- barium arsenate (R-3m), interstitial O: r²SCAN with HSE06 band edges (remark: further charges may be stable) 0–0 transition energy for electron capture starting from charge state 0 3.22 eV
- LaMg2NbN4 (Pmn2_1), Nb-on-Mg antisite defect: r²SCAN with HSE06 band edges no-phonon line energy for hole trapping by the defect in charge state +2 2.36 eV, Franck–Condon shift for hole capture at charge +2 0.50 eV, average phonon energy for hole capture in charge state +2 73 meV, PL peak position for radiative hole capture by the +2 charge state 1.87 eV, emission linewidth at 300 K for hole capture by the +2 charge state 0.48 eV
- Hg(NO3)(OH) (P21/c), H vacancy: r²SCAN+rVV10 with HSE06 band edges 0–0 transition energy for electron capture starting from charge state 0 2.30 eV, E_rel (e⁻ capture at q = 0) 1.12 eV, average phonon energy for electron capture in charge state 0 52 meV, classical activation energy for non-radiative electron capture by a centre of charge 0 0.31 eV, free-to-bound emission peak (radiative electron capture, initial q = 0) 1.18 eV, free-to-bound emission linewidth at 300 K (electron capture in charge state 0) 0.65 eV
- silicon, substitutional Cd atom: DD-RSH-CAM no-phonon line energy for hole trapping by the defect in charge state -1 0.59 eV, Franck–Condon shift for hole capture at charge -1 0.09 eV, average phonon energy for hole capture in charge state -1 46 meV, PL peak position for radiative hole capture by the -1 charge state 0.49 eV, emission linewidth at 300 K for hole capture by the -1 charge state 0.18 eV
- C9H7AgN2 (P2_1), N-site S, Wyck. 2a, frac. coords. 0.02 0.51 0.29: r²SCAN+rVV10 with HSE06 band edges no-phonon line energy for hole trapping by the defect in charge state 0 1.89 eV, Franck–Condon shift for hole capture at charge 0 0.29 eV, average phonon energy for hole capture in charge state 0 103 meV, PL peak position for radiative hole capture by the 0 charge state 1.60 eV, emission linewidth at 300 K for hole capture by the 0 charge state 0.42 eV
- BaHf2O5 (C2/m), Hf-site Nb, 4i Wyckoff site with reduced coordinates (0.46, 0, 0.29): r²SCAN with HSE06 band edges no-phonon line energy for hole trapping by the defect in charge state 0 3.94 eV, Franck–Condon shift for hole capture at charge 0 1.15 eV, average phonon energy for hole capture in charge state 0 75 meV, lower limit of the Huang-Rhys parameter for hole capture at q = 0 15.4, classical hole capture barrier (q = 0) 1.69 eV, PL peak position for radiative hole capture by the 0 charge state 2.79 eV
- 4H-silicon carbide (P6_3mc), Si-site vanadium, Wyck. 2a, frac. coords. 0 0 0: DD-RSH-CAM no-phonon line energy for hole trapping by the defect in charge state -1 1.80 eV, PL peak position for radiative hole capture by the -1 charge state 1.39 eV
- indium gallium zinc oxide (R3m), Zn-site Cr: HSE06 (remark: further charges may be stable) no-phonon line energy for hole trapping by the defect in charge state +1 1.95 eV, Franck–Condon shift for hole capture at charge +1 1.29 eV, average phonon energy for hole capture in charge state +1 66 meV, lower limit of the Huang-Rhys parameter for hole capture at q = +1 19.5, classical hole capture barrier (q = +1) 0.08 eV